| crystal | symmetry | theory | imaginary dielectric function ε_2 (interband only) at 3 eV | imaginary dielectric function ε_2 (interband only) at 5 eV |
|---|---|---|---|---|
| VMoIr6 intermetallic | P-6m2, hexagonal | DFT-r2SCAN | 40 | 12 |